HSE06 hybrid DFT run on CsSnFBr2 [P21/m] finished: average nearest-neighbor distance for tin atoms = 2.038 Å